[DFT (PBEsol)] Zr2Ir in I4/mcm, Ag substituting for Ir, 1 in 8: DOS within ~0.4 eV of EF = 1.166 states/eV per atom